Calculated properties

a-Si3N4 with 4.3 NH2/nm² and 4.3 NH/nm², etch step (*N)2SiF2 + HF(g) → (*N)SiF3 + *NH (HF breaking the Si-N back bond, with a neighbouring group of the surface as the proton's relay; once the site has reacted with 1 HF), at the Si that starts bonded to F at 1.59, F at 1.60, N at 1.72 and N at 1.73 Å, whose 1.73 Å bond breaks, 1.16 nm² cell by HSE06-D3(BJ)//r2SCAN+rVV10 (remark: not checked against measurements; one patch of a glass that a learned potential made; one site of one small amorphous model; the surface is metastable, as it has a lower form) -> binding energy of the reactant to the surface (negative if bound) -0.76 eV, E(product) − E(separated reactants) at the best site found -1.39 eV
wurtzite aluminum nitride (P63mc), Ti incorporated on the Al sublattice neighboring O incorporated on the N sublattice, charge -1, spin 3/2, about C1 symmetry, nucleus: Al with 4 N at 1.85 to 1.90 Å, 5.23 Å from the atom with the most spin by DD-PBE0 on HSE06 geometries -> ²⁷Al quadrupolar coupling constant 2.51 MHz, net spin within the atom's Voronoi cell 0.015 electrons